Simulation summary

HISS+SOC run on Cd2Hg2ZnS5 in R3m finished: calculated band gap Eg = 1.60 eV